Computed values

Ge DB (three Ge back bonds) with the DB atom replaced by B near the HfO2/Ge(001) interface, distance from interface 2 0.6 Å, within Ge, underside (001) face adjoining HfO2; HISS (remark: one site in one model; shallow levels aren't counted); preferred charge state for a Fermi level at the Ge valence-band edge 0.00 e; stable defect charge at the n-type limit of the Ge gap (EF = E_CBM) -1 e
interstitial H near the Al2O3/Ge(001) interface, 0.7 Å into the amorphous Al2O3 from interface 1, the upper (001) face of Ge against Al2O3, bonded to 1 O at charge +1, bonded to 1 O at charge -1; hybrid DFT (HSE06) (remark: one site in one model; shallow levels aren't counted; includes a wider rearrangement of the stack; the H stays a proton, with its electrons on the stack's own atoms; its depth differs with its charge); preferred charge state for a Fermi level at the Ge valence-band edge 1 e; stable defect charge at the n-type limit of the Ge gap (EF = E_CBM) -1 e
a Ge vacancy near the interface of GeO2 on Ge(001), 8.4 Å into the Ge from interface 2, at a site bonded to 4 Ge; hybrid DFT (HSE06) (remark: one site in one model; shallow levels aren't counted); preferred charge state for a Fermi level at the Ge valence-band edge 0.00 e; stable defect charge at the n-type limit of the Ge gap (EF = E_CBM) -3 e
Si vacancy near the Si(001)/pseudomorphic Ge interface, 2.1 Å on the Si side of interface 1, site bonded to 4 Si atoms; TASK (remark: one site in one model; shallow levels aren't counted; the defect moves or rebonds away from this site; a nearby site is lower); preferred charge state for a Fermi level at the Ge valence-band edge -1 e; stable defect charge at the n-type limit of the Ge gap (EF = E_CBM) -2 e